Calculated properties

When a Zn atom (bonded to 4 O; 3.67 Å from the defect) at an O vacancy holding one H (charge +1; as H on metal; the missing O was bonded to 1 In and 3 Zn; nearest metals In at 2.0 Å, Zn at 2.1 Å, Zn at 2.3 Å, Zn at 3.1 Å and Zn at 3.2 Å) in amorphous In-Zn-O with In:Zn = 1:5 is calculated with LAK on r2SCAN geometries (remark: such values missed their lab check; a learned potential made the glass), the C_Q(⁶⁷Zn) is 15.9 MHz.

We ran HSE06 on r2SCAN geometries on a Zn atom (bonded to 4 O; 3.61 Å from the defect) (the lower in coupling of 2 such) at an O vacancy holding two H (charge 0; as two H on metals; the missing O was bonded to 2 Ga and 1 Zn; nearest metals Zn at 1.7 Å, Ga at 2.3 Å, Ga at 2.3 Å, Zn at 3.4 Å and Ga at 3.4 Å) in amorphous Ga-Zn-O with Ga:Zn = 1:2 (remark: such values missed their lab check; a learned potential made the glass) and found that its C_Q(⁶⁷Zn) is -16.0 MHz.

We ran LAK on r2SCAN geometries on a Zn atom (bonded to 4 O; 3.42 Å from the defect) at an O vacancy (charge 0; the missing O was bonded to 3 Ga; nearest metals Ga at 1.6 Å, Ga at 1.7 Å, Zn at 3.4 Å, Zn at 3.4 Å and Ga at 3.5 Å) in amorphous Ga-Zn oxide (Ga:Zn = 2:1) (remark: such values missed their lab check; a learned potential made the glass; includes a lasting rearrangement of the glass; the sign means little, as η is near 1) and found that its C_Q(⁶⁷Zn) is -12.4 MHz.

When a Zn atom (bonded to 4 O at 1.92 to 2.06 Å) in amorphous In-Zn-O with In:Zn = 1:3 (pristine, quenched model 7) is calculated with r2SCAN meta-GGA (remark: such values missed their lab check; a learned potential made the glass), the C_Q(⁶⁷Zn) is -19.0 MHz and the EFG tensor asymmetry is 0.47.

When a Zn atom (with a share of the trapped electrons; neighbours O at 1.92 and 1.95 Å; nearest metal Zn at 2.48 Å; 1.55 Å from the defect) at an O vacancy (charge 0; the missing O was bonded to 4 Zn; nearest metals Zn at 1.5 Å, Zn at 1.5 Å, Zn at 1.9 Å, Zn at 2.4 Å and Zn at 3.4 Å) in amorphous Ga-Zn-O with Ga:Zn = 1:5 is calculated with LAK on r2SCAN geometries (remark: such values missed their lab check; a learned potential made the glass), the C_Q(⁶⁷Zn) is 46.7 MHz and the EFG tensor asymmetry is 0.20.

When a Zn atom (bonded to 4 O; 2.89 Å from the defect) at an O vacancy (charge 0; the missing O was bonded to 2 In and 2 Zn; nearest metals Zn at 1.5 Å, Zn at 1.6 Å, In at 2.3 Å, In at 2.6 Å and Zn at 2.9 Å) in amorphous In-Zn-O with In:Zn = 1:2 is calculated with HSE06 on r2SCAN geometries (remark: such values missed their lab check; a learned potential made the glass), the C_Q(⁶⁷Zn) is -30.8 MHz.

We ran HSE06 on r2SCAN geometries on a Zn atom (bonded to 4 O; to 5 O without the defect; 2.62 Å from the defect) at an O vacancy with one H 2.1 Å away (charge -1; as H on metal; the missing O was bonded to 2 In and 2 Zn; the metals nearest to the vacant site are In at 1.4 Å, Zn at 2.2 Å, Zn at 2.6 Å, Zn at 2.7 Å and In at 2.7 Å) in amorphous indium gallium zinc oxide with an atomic ratio of In:Ga:Zn = 5:1:6 (remark: such values missed their lab check; a learned potential made the glass; the structure isn't a minimum in HSE06; it may ionize in a larger cell; metals trap two of the electrons, and in HSE06 such forms are almost never as stable as charge +1) and found that its C_Q(⁶⁷Zn) is 36.2 MHz.

We ran HSE06 on r2SCAN geometries on a Zn atom (neighbours O at 1.89, 2.00 and 2.07 Å; H at 1.56 Å; nearest metal Zn at 2.71 Å; 1.56 Å from the defect) at an O vacancy holding one H (charge -1; as H on metal; the missing O was bonded to 2 In and 1 Zn; nearest metals In at 1.8 Å, In at 1.9 Å, Zn at 2.2 Å, Ga at 3.3 Å and Zn at 3.5 Å) in melt-quenched amorphous InGaZnO4 (quench rate 3 K/ps) (remark: such values missed their lab check; a learned potential made the glass; it may ionize in a larger cell; metals trap two of the electrons, and in HSE06 such forms are almost never as stable as charge +1; the sign means little, as η is near 1) and found that its C_Q(⁶⁷Zn) is -20.6 MHz and its EFG tensor asymmetry is 0.90.

When a Zn atom (bonded to 4 O; 2.58 Å from the defect) at an O vacancy (charge +2; the missing O was bonded to 2 In and 1 Zn; nearest metals In at 2.4 Å, Zn at 2.6 Å, In at 2.8 Å, In at 3.0 Å and In at 3.1 Å) in amorphous In-Zn-O with In:Zn = 2:1 is calculated with r2SCAN meta-GGA (remark: such values missed their lab check; a learned potential made the glass), the C_Q(⁶⁷Zn) is 57.1 MHz and the EFG tensor asymmetry is 0.12.

We ran r2SCAN meta-GGA on a Zn atom (bonded to 5 O; to 4 O without the defect; 2.51 Å from the defect) at interstitial H (charge +1; as a hydroxyl; nearest metals Zn at 2.4 Å, Zn at 2.5 Å, Zn at 2.5 Å, Zn at 2.7 Å and In at 3.2 Å) in amorphous indium gallium zinc oxide with an atomic ratio of In:Ga:Zn = 1:1:4 (remark: such values missed their lab check; a learned potential made the glass; the sign means little, as η is near 1) and found that its C_Q(⁶⁷Zn) is 17.3 MHz and its EFG tensor asymmetry is 0.94.